Calculated properties

[r2SCAN+rVV10 on rev-vdW-DF2 geometries] clean Rh(111), ordered monolayer of the phosphonic acid C6H7O3P (R-PO(OH)2 → RPO3H* + ½ H2, R = phenyl), 4.02 molecules/nm², 2 per cell (remark: not checked against measurements): grafting energy per molecule from the vapour onto the ungrafted surface (favourable when negative) = -2.15 eV, work function of the unfunctionalized surface = 5.24 eV